Calculated properties

Q: What does rVV10 give for CdAt2 (space group P42/nmc)?
A: The harmonic average of the effective mass of holes over crystal directions is 0.319 m0, the Voigt–Reuss–Hill shear modulus is 5.81 GPa, the aggregate Young's modulus Y (VRH) is 15.64 GPa, the C11 is 30.93 GPa and the C12 is 7.40 GPa.